Computed values

Formula, Symmetry, Case, Theory, Result
orthorhombic SrO3, Aea2, -, r2SCAN, volume 14.2 A^3/atom
triclinic Sr4SnN4, P-1, (-113) surface, r2SCAN, VBM depth below vacuum 2.58 eV
trigonal Nd3Bi2Se, P-3m1, -, r2SCAN+rVV10, ρ_calc 8.23 g/cm³; energy relative to competing phases 15 meV per atom; D(EF) 0.30 per eV per atom
orthorhombic LaAu, Pnma, -, "Meep, on r2SCAN", extinction ratio of the wire-grid polariser at a wavelength of 193 nm 19.8 dB; optical transmission through the wire-grid polarizer (WGP) at 193 nm 28 %